According to GGA-PBEsol, interstitial F at the metastable form of the coincidence interface of IrAl(110) with O-terminated α-quartz SiO2(0001) (one solute atom per 1.27 nm², matched at 10:6 surface cells, rotated by 0°, SiO2 strained by 1.4% and -0.6%) (remark: not checked against measurements; an idealized interface, with no sites tried inside the SiO2; the partner has distorted; the clean interface may be only metastable) has a segregation energy at the most stable site, relative to an interstitial site in bulk IrAl (negative = favourable) of -5.60 eV.
At the GGA-PBEsol level, the Σ3 [1-10](111) symmetric tilt grain boundary in IrAl of CsCl type, doped with F on an interstitial site (one solute atom per 0.62 nm²) (remark: not checked against measurements) shows a segregation energy at the most stable site, relative to an interstitial site in bulk IrAl (negative = favourable) of -2.87 eV.